Computed values

- wurtzite AlN alloyed with Be and Hf at 16.7% and 16.7% of the cation sites, respectively, stress-free, Al32Be8Hf8N48 SQS supercell, one configuration: DFT-r2SCAN static permittivity perpendicular to c (at fixed strain) 10.27, static permittivity along c (at fixed strain) 14.54
- wurtzite GaN doped with 8.33% La on the cation sites, (0001) thin film under -3% biaxial strain, one quasirandom Ga44La4N48 supercell: r²SCAN+rVV10 (remark: not checked against measurements) static permittivity perpendicular to c (at fixed strain) 10.52, static permittivity along c (at fixed strain) 12.11
- wurtzite AlN alloyed with Sr and Zr at 8.33% and 8.33% of the cation sites, respectively, stress-free, Al40Sr4Zr4N48 SQS supercell, one configuration: DFT-PBEsol static permittivity perpendicular to c (at fixed strain) 10.01, static permittivity along c (at fixed strain) 12.57
- hexagonal wurtzite AlN with a cation-site Be fraction of 4.17% and an anion-site O fraction of 4.17%, stress-free, Al46Be2N46O2 SQS supercell, one configuration: r²SCAN+rVV10 static permittivity perpendicular to c (at fixed strain) 7.80, static permittivity along c (at fixed strain) 9.11
- wurtzite AlN doped with 41.7% Sc on the cation sites, (0001) thin film under 0% biaxial strain, one quasirandom Al28Sc20N48 supercell: DFT-r2SCAN (remark: not checked against measurements) static permittivity perpendicular to c (at fixed strain) 9.81, static permittivity along c (at fixed strain) 13.87
- wurtzite AlN with B on 4.17% of the cation sites, (0001) film at +2% biaxial strain, one quasi-random Al46B2N48 cell: r²SCAN+rVV10 (remark: not checked against measurements) static permittivity perpendicular to c (at fixed strain) 8.46, static permittivity along c (at fixed strain) 9.68
- Hf-doped wurtzite AlN with Hf on 6.25% of cation sites and charge-compensating vacancies on 2.08% of cation sites, stress-free, Al44Hf3N48 SQS supercell, one configuration: DFT-PBEsol static permittivity perpendicular to c (at fixed strain) 8.79, static permittivity along c (at fixed strain) 10.75
- wurtzite ZnO doped with 33.3% Mg on the cation sites, (0001) thin film under +2% biaxial strain, one quasirandom Zn32Mg16O48 supercell: DFT-PBEsol (remark: not checked against measurements) static permittivity perpendicular to c (at fixed strain) 8.31, static permittivity along c (at fixed strain) 9.76
- wurtzite ZnO with Y on 8.33% of the cation sites and compensating vacancies on 4.17% of the cation sites, stress-free, one quasi-random Zn42Y4O48 cell: DFT (LDA) (remark: not checked against measurements) static permittivity perpendicular to c (at fixed strain) 11.53, static permittivity along c (at fixed strain) 12.04
- wurtzite Zn0.67Mg0.33O with S on 4.17% of the anion sites, stress-free, one quasi-random Zn32Mg16O46S2 cell: DFT-r2SCAN (remark: not checked against measurements) static permittivity perpendicular to c (at fixed strain) 7.49, static permittivity along c (at fixed strain) 8.56
- wurtzite AlN with Ge on 18.8% of the cation sites and compensating vacancies on 6.25% of the cation sites, stress-free, one quasi-random Al36Ge9N48 cell: DFT (LDA) static permittivity perpendicular to c (at fixed strain) 8.55, static permittivity along c (at fixed strain) 10.69
- wurtzite GaN alloyed with Ca and Ta at 8.33% and 4.17% of the cation sites, respectively, stress-free, Ga42Ca4Ta2N48 SQS supercell, one configuration: DFT-HSE06 (remark: not checked against measurements) static permittivity perpendicular to c (at fixed strain) 9.90, static permittivity along c (at fixed strain) 11.07
- wurtzite AlN alloyed with Ca and Zr at 16.7% and 16.7% of the cation sites, respectively, stress-free, Al32Ca8Zr8N48 SQS supercell, one configuration: DFT-PBEsol static permittivity perpendicular to c (at fixed strain) 10.85, static permittivity along c (at fixed strain) 14.15
- wurtzite Al0.75Sc0.25N alloyed with Zn and Si at 4.17% and 4.17% of the cation sites, respectively, stress-free, Al32Sc12Si2Zn2N48 SQS supercell, one configuration: DFT (LDA) static permittivity perpendicular to c (at fixed strain) 9.61, static permittivity along c (at fixed strain) 12.83
- wurtzite Al0.83Sc0.17N with Lu on 4.17% of the cation sites, stress-free, one quasi-random Al38Sc8Lu2N48 cell: r²SCAN+rVV10 static permittivity perpendicular to c (at fixed strain) 8.84, static permittivity along c (at fixed strain) 11.13
- wurtzite AlN doped with 37.5% Sc on the cation sites, stress-free, Al30Sc18N48 SQS supercell, one configuration: DFT-HSE06 static permittivity perpendicular to c (at fixed strain) 9.37, static permittivity along c (at fixed strain) 13.06
- wurtzite AlN doped with 25% Sc on the cation sites, (0001) thin film under +1% biaxial strain, one quasirandom Al36Sc12N48 supercell: r²SCAN+rVV10 (remark: not checked against measurements) static permittivity perpendicular to c (at fixed strain) 9.18, static permittivity along c (at fixed strain) 12.62
- wurtzite ZnO doped with 41.7% Mg on the cation sites, stress-free, Zn28Mg20O48 SQS supercell, one configuration: r²SCAN+rVV10 (remark: not checked against measurements) static permittivity perpendicular to c (at fixed strain) 6.98, static permittivity along c (at fixed strain) 7.97
- wurtzite AlN alloyed with Sr and Zr at 4.17% and 4.17% of the cation sites, respectively, stress-free, Al44Sr2Zr2N48 SQS supercell, one configuration: DFT-HSE06 static permittivity perpendicular to c (at fixed strain) 8.45, static permittivity along c (at fixed strain) 11.01
- wurtzite AlN alloyed with Zn and Hf at 16.7% and 16.7% of the cation sites, respectively, (0001) thin film under 0% biaxial strain, one quasirandom Al32Zn8Hf8N48 supercell: DFT-r2SCAN (remark: not checked against measurements) static permittivity perpendicular to c (at fixed strain) 9.51, static permittivity along c (at fixed strain) 12.98
- wurtzite Al0.75Sc0.25N with O on 6.25% of the anion sites and compensating vacancies on 2.08% of the cation sites, (0001) film at -3% biaxial strain, one quasi-random Al35Sc12N45O3 cell: DFT-r2SCAN (remark: not checked against measurements) static permittivity perpendicular to c (at fixed strain) 8.60, static permittivity along c (at fixed strain) 10.59
- wurtzite Al0.75Sc0.25N doped with 2.08% Lu on the cation sites, stress-free, Al35Sc12LuN48 SQS supercell, one configuration: DFT-r2SCAN static permittivity perpendicular to c (at fixed strain) 9.18, static permittivity along c (at fixed strain) 12.12
- wz-ZnO, (0001) film, +1% epitaxial strain: DFT-PBEsol (remark: not checked against measurements) static permittivity perpendicular to c (at fixed strain) 10.23, static permittivity along c (at fixed strain) 11.10
- wurtzite AlN alloyed with Sr and Hf at 4.17% and 4.17% of the cation sites, respectively, stress-free, Al44Sr2Hf2N48 SQS supercell, one configuration: DFT-r2SCAN static permittivity perpendicular to c (at fixed strain) 8.41, static permittivity along c (at fixed strain) 10.92